Within GGA-PBEsol, Al incorporated on the Co sublattice (Al_Co) in rutile CoF2 (doped at 1 in 8, biaxially strained by -1.6% in the (001) plane) is found to have a net magnetic moment of the simulation cell (spin only) of 20 μB and a largest atomic spin magnetic moment of 2.470 μB. Sn incorporated on the Sb sublattice (Sn_Sb) in MnSbSe2I (C2/m) (x_Sn = 25%) was studied in r²SCAN, where its net magnetic moment of the simulation cell (spin only) equals 19 μB and its largest atomic spin magnetic moment equals 4.403 μB. A neutral Ge vacancy in GeSiO4 (P21/c) (36-atom cell) was studied in GGA-PBEsol (remark: doubtful: the moment doesn't fit the electron count, so bands are partly filled on this k-mesh), where its net magnetic moment of the simulation cell (spin only) equals 3.218 μB and its largest atomic spin magnetic moment equals 0.370 μB. Within PBE+D3(BJ), Si incorporated on the P sublattice (Si_P) in PAsO4 (Pnma) (1 of 8 replaced) is found to have a net magnetic moment of the simulation cell (spin only) of 1 μB and a largest atomic spin magnetic moment of 0.461 μB. Ge incorporated on the P sublattice (Ge_P) (next to 1 Ga and 3 In) in ordered In0.5Ga0.5P (R3m) (x_Ge = 25%) was studied in HSEsol (remark: doubtful), where its net magnetic moment of the simulation cell (spin only) equals 0.000 μB and its largest atomic spin magnetic moment equals 0.000 μB. Ag incorporated on the Zn sublattice (Ag_Zn) (site 2 of 2) in ordered Mg0.4Zn0.6O (R-3m) (1 of 12 replaced) was studied in PBEsol+U, where its net magnetic moment of the simulation cell (spin only) equals 0.989 μB and its largest atomic spin magnetic moment equals 0.343 μB. A neutral Na vacancy in rock-salt NaCl (Fm-3m) (54-atom cell) was studied in PBEsol+D3(BJ), where its net magnetic moment of the simulation cell (spin only) equals 0.900 μB and its largest atomic spin magnetic moment equals 0.095 μB. Within r²SCAN+rVV10, a neutral Sb monovacancy (V_Sb) (next to 2 Cd, 6 Na and 1 Sr) in Na2SrCdSb2 (Pmc21) (supercell size: 24 atoms) (remark: doubtful) is found to have a net magnetic moment of the simulation cell (spin only) of 0.329 μB and a largest atomic spin magnetic moment of 0.028 μB. F incorporated on the O sublattice (F_O) (next to 2 Li and 1 Ta) in LiTaO3 (Cmcm) (x_F = 8.33%) was studied in GGA-PBE (remark: doubtful), where its net magnetic moment of the simulation cell (spin only) equals 0.995 μB. Within r²SCAN, Y substituting for Ca in anhydrite (CaSO4) (Cmcm) (25% Y) is found to have a net magnetic moment of the simulation cell (spin only) of 0.976 μB and a largest atomic spin magnetic moment of 0.665 μB. Within SCAN, Zr incorporated on the Al sublattice (Zr_Al) in α-Al2O3 (1 of 16 replaced) is found to have a net magnetic moment of the simulation cell (spin only) of 1 μB and a largest atomic spin magnetic moment of 0.719 μB. Within GGA-PBEsol, neutral Cu on the P site (Cu_P) in MgCuP (Pnma) (supercell size: 24 atoms) is found to have a net magnetic moment of the simulation cell (spin only) of 0.004 μB and a largest atomic spin magnetic moment of 0.000 μB. N incorporated on the O sublattice (N_O) in 3R-LaCuO2 (1 of 16 replaced) was studied in GGA-PBE, where its net magnetic moment of the simulation cell (spin only) equals 1 μB and its largest atomic spin magnetic moment equals 0.303 μB. Ni substituting for Zn (site 1 of 2) in MgZnO2 (R3m) (1 in 8) was studied in GGA-PBE, where its net magnetic moment of the simulation cell (spin only) equals 2.029 μB and its largest atomic spin magnetic moment equals 1.552 μB. Within GGA-PBE, Si substituting for N (next to 2 In and 4 Sc) in YSc2In2N5 (Immm) (10% Si) (remark: doubtful) is found to have a net magnetic moment of the simulation cell (spin only) of 0.244 μB and a largest atomic spin magnetic moment of 0.054 μB. A neutral Cd monovacancy (V_Cd) in spinel CdAl2Se4 (supercell size: 28 atoms) was studied in GGA-PBEsol (remark: doubtful: the moment doesn't fit the electron count, so bands are partly filled on this k-mesh), where its net magnetic moment of the simulation cell (spin only) equals 1.345 μB and its largest atomic spin magnetic moment equals 0.093 μB. A Zn-for-B substitution in cristobalite-type BO4P (#82) (12.5% Zn doping) was studied in r²SCAN, where its net magnetic moment of the simulation cell (spin only) equals 1 μB and its largest atomic spin magnetic moment equals 0.140 μB. Sb substituting for Si in ZnSiO3 (R32) (1 in 8) was studied in PBE+D3(BJ), where its net magnetic moment of the simulation cell (spin only) equals 0.985 μB and its largest atomic spin magnetic moment equals 0.479 μB. Within DFT-LDA, N incorporated on the O sublattice (N_O) (site 6 of 6) in β′-MoO3 (1 of 24 replaced) is found to have a net magnetic moment of the simulation cell (spin only) of 1 μB and a largest atomic spin magnetic moment of 0.758 μB. Within r²SCAN, a neutral F interstitial in Ga3AsN2 (Cmc21) (36-atom cell) is found to have a net magnetic moment of the simulation cell (spin only) of 1 μB and a largest atomic spin magnetic moment of 0.244 μB. N incorporated on the O sublattice (N_O) (site 5 of 6) in ordered Zr0.5Ti0.5SiO4 (Pm) (x_N = 6.25%) was studied in GGA-PBEsol, where its net magnetic moment of the simulation cell (spin only) equals 1 μB and its largest atomic spin magnetic moment equals 0.527 μB. Vanadium incorporated on the Ga sublattice in rhombohedral GaF3 (1 of 8 replaced) was studied in DFT-LDA, where its net magnetic moment of the simulation cell (spin only) equals 2 μB and its largest atomic spin magnetic moment equals 1.996 μB. Within MS2, a neutral F interstitial in Cu2O (Pn-3m) (24-atom cell) (remark: doubtful) is found to have a net magnetic moment of the simulation cell (spin only) of 0.998 μB. Within WC, a neutral Sn monovacancy (V_Sn) in ordered Sn0.125Si0.875 (R3m) (supercell size: 32 atoms) (remark: doubtful: the moment doesn't fit the electron count, so bands are partly filled on this k-mesh) is found to have a net magnetic moment of the simulation cell (spin only) of 0.815 μB and a largest atomic spin magnetic moment of 0.060 μB.